First-principles data

1. (2×1) Si(100) with Cl on every dimer atom, one each, etch step (*Ge)2SiCl2 + HCl(g) → (*Ge)SiCl3 + *GeH (HCl breaking the Si-Ge back bond; once the site has reacted with 1 Cl2; Ge in place of three of the site's Si neighbours), 1.18 nm² cell: transition-state theory on r2SCAN+rVV10 (remark: this method missed its lab check on barriers; a lower path may exist; includes the strain of a crowded layer) log10 of the gas-surface reaction rate per open site in s⁻¹ at 1 Torr and 25 °C, gas phase as the initial state -24.2, log10 of the gas-surface reaction rate per open site in s⁻¹ at 1 Torr and 250 °C, gas phase as the initial state -12.9, log10 of the gas-surface reaction rate per open site in s⁻¹ at 1 Torr and 600 °C, gas phase as the initial state -6.7, log10 of the unimolecular rate constant in s⁻¹ at 25 °C, adsorbed state to transition state -18.5, log10 of the unimolecular rate constant in s⁻¹ at 250 °C, adsorbed state to transition state -6.2
2. α-cristobalite SiO2(101) with 4.9 single silanols per nm², etch step (*NH)3SiF + CH3F(g) → (*NH)2SiF2 + *NH(CH3) (CH3F breaking the Si-N back bond; NH in place of three of the site's O neighbours), 1.63 nm² cell: transition-state theory on RPBE//r2SCAN+rVV10 (remark: r2SCAN+rVV10 missed its lab check on barriers) log10 of the gas-surface reaction rate per open site in s⁻¹ at 1 Torr and 25 °C, gas phase as the initial state -47.3, log10 of the gas-surface reaction rate per open site in s⁻¹ at 1 Torr and 250 °C, gas phase as the initial state -26.4, log10 of the gas-surface reaction rate per open site in s⁻¹ at 1 Torr and 600 °C, gas phase as the initial state -15.0